Compound; Symmetry; Theory; Formation energy [eV/atom]
TiV2Ir5; Pbam; r²SCAN; -0.61
CoRhPd; P3m1; r²SCAN; 0.04
RbSnPSe4; P21/m; r2SCAN+rVV10; -0.59
Ni2Pd9Cu; P4/mmm; r²SCAN; -0.01
C15H10F3NO2; P2_1; r2SCAN+rVV10; -0.30
RbNaBi2O4; C2; r²SCAN; -1.43
BaCaYSbO6; F-43m; r²SCAN; -2.84
LaFeC2; P41; r²SCAN; -0.20
Ni2Pt8Ge; C2/m; r²SCAN; -0.11
YScCuIn; F-43m; r²SCAN; -0.36
LaCu3Mn4O12; Im-3; r2SCAN+U; -1.85
Li3Ga2; R-3m; r²SCAN; -0.35